DFT results

According to r2SCAN-L, C7Nb3TaTi3 (space group R3m) (remark: doubtful: it includes the strain energy of another functional's geometry) has a formation enthalpy of -0.84 eV atom⁻¹.

According to mBEEF, a LaMg2Y2(001) slab (space group Cmcm) (11.0-Å-thick slab) has a WF of 3.41 eV.

At the LDA level, a V_In (q = 0) center in InPd2Zn (space group P4/mmm) (periodic cell with 32 atoms) shows a near-Fermi-level density of states (DOS, window half-width ≈ 0.4 eV) of 0.397 states/eV per atom.

At the r2SCAN+D3(BJ) level, a sheet of Ga4SeS3 (space group C2/m) (1 layer) shows a cleaving energy of 0.27 J/m^2.

According to PBEsol, N substituting for O (site 3 of 6) in Ca7CuPt2O12 (space group C2) (1 in 24) has a total spin magnetic moment of the cell of 1 Bohr magnetons and a highest spin magnetic moment among all atomic sites of 0.531 Bohr magnetons.

According to rev-vdW-DF2, SeSnTe (space group Pnma) has a near-Fermi-level density of states (DOS, window half-width ≈ 0.4 eV) of 0.280 states/eV per atom.

According to r²SCAN, a Pd2Te3(10-11) slab (space group R-3c) (8.6-Å-thick slab) has a near-Fermi-level density of states (DOS, window half-width ≈ 0.2 eV) of 0.512 states/eV per atom.

At the PBEsol level, a Zn_Mg center in InMgSc2 (space group Fm-3m) (1/8 substitution) shows a near-Fermi-level density of states (DOS, window half-width ≈ 0.4 eV) of 0.777 states/eV per atom.